First-principles data

- amorphous HfO2 with 6.7 OH per nm², N atom (bonded to 2 C and Si, and to Hf of the surface) of intact adsorbed SiH3(NMe2), coverage 0.84 per nm²: PBEsol ΔSCF on r2SCAN+rVV10 geometries (remark: not checked against measurements; one small patch, and a learned potential made the glass) core-level N 1s binding-energy shift (relative to N bonded to 2 C and Si in gaseous SiH3(NMe2)) -0.55 eV